Simulation summary

Na2MgSiTe4 (space group I-4, No. 82) | r2SCAN+rVV10 | magnetization M 0.00 Bohr magnetons per atom
LuTiO3 (space group Pnma, No. 62) | r2SCAN+U | volume 11.3 Å³/atom
NaYPt6Au2B2 (space group P6/mmm), (0001) surface, slab: large | r2SCAN | r2SCAN-calculated hydrogen adsorption energy ΔE_H -0.45 eV | r2SCAN-calculated sulfur adsorption energy ΔE_S -1.27 eV | E_ads(H) − E_ads(S) (r2SCAN) 0.82 eV
In2S3 (space group R-3c) | r2SCAN+rVV10 | formation energy -0.77 eV/atom [expt.: In2S3 (I41/amd): formation enthalpy = -355.8 kJ/mol (298 K)]
KSn2I4Br (space group I4/mcm), (103) surface | r2SCAN | γ_surf 0.09 J/m²
GdInO3 (space group P63cm) | HSE06 | calculated E_g 3.44 eV
Rb2Cu3AlS4 (space group Ibam, No. 72) | r2SCAN+rVV10 | magnetization M 0.00 Bohr magnetons per atom
Tl3Si26 (space group P3m1, No. 156) | r2SCAN+rVV10 | magnetization M 0.00 Bohr magnetons per atom